| Compound | Space group | System | Method | Remark | Result |
|---|---|---|---|---|---|
| C$_{4}$H$_{24}$Cl$_{2}$N$_{8}$NiO$_{8}$Se$_{4}$ | #2 | on the lattice of C4H24Cl2N8NiO8S4 | GGA-PBEsol | - | largest single-site spin moment (m$_{max}$) 1.498 μB |
| Al1 I4 O12 Rb1 | #5 | - | MACE-MPA-0 (machine-learned potential) | - | cell volume per atom 18.5 Å3/atom |
| La2TaPt4Si3 | P-4m2 | on the lattice of Ca2TaPt4Si3 | r²SCAN | - | K$_{0}$ 194 GPa |
| C$_{6}$H$_{8}$N$_{2}$Se$_{2}$ | #14 | - | PBEsol+D3 | - | electron effective mass 0.91 mₑ |
| Cu1 Ga1 O6 Si2 | #146 | - | GGA-PBEsol | - | electron effective mass 0.36 mₑ |
| Cd4Hf3SnO12 | P-1 | - | TPSS | - | calculated band gap E$_{g}$ 2.24 eV |
| ZnGeO3 | Cmcm | - | rigid-ion Morse (force field) | - | cell volume per atom 9.3 Å3/atom |
| As2 Fe3 Hf1 Ti1 | #160 | - | r²SCAN | - | cell volume per atom 13.5 Å3/atom |
| Fe1 Ni2 S4 | #12 | - | GGA-PBEsol | - | net spin moment 0.05 μB/atom |
| C2 Hf1 V2 | #166 | - | PBEsol+DMFT | - | maximum dynamically screened moment of a d shell in the paramagnetic state 0.116 μB; largest instantaneous d-electron local moment 1.756 μB; mass enhancement factor 1.198 |
| VMoNi12In2 | I4/mmm | - | r²SCAN | - | D$_{calc}$ 9.409 g/cm3; mean distance to the closest neighbouring atom 2.491 Å; lattice parameter along the a axis 5.136 Å; unit-cell edge length c 14.46 Å; average of the 12 shortest interatomic distances from the Mo site 2.518 Å |
| Al5N2P2Sb | I-4m2 | - | PET-OMat-S (machine-learned potential) | - | E$_{form}$ -0.53 eV per atom |
| Ge1 Mo1 N4 Na2 | #82 | - | HSE | - | calculated min. direct gap 3.178 eV; harmonic mean of the directional hole effective masses 2.043 mₑ; VRH shear modulus G 44.79 GPa; Young's modulus (Voigt–Reuss–Hill average) 113.4 GPa; single-crystal elastic constant C11 147.0 GPa; single-crystal elastic constant C12 33.93 GPa |
| Bi1 Cu2 Mn1 Se4 | #121 | - | AM05 | - | net spin moment 0.50 μB/atom |
| Ca1 Fe1 Ge1 O6 Sr1 | #119 | - | GGA-PBEsol | - | net spin moment 0.35 μB/atom |
| Ba2 Hf1 Nb1 Se6 | #123 | - | SOGGA | doubtful: it includes the strain energy of another functional's geometry | E$_{form}$ -1.35 eV per atom |